When YScNi2B2C2 (space group P4mm) is calculated with r²SCAN, the interband ε_2 at 3 eV is 11 and the interband ε_2 at 5 eV is 6.3.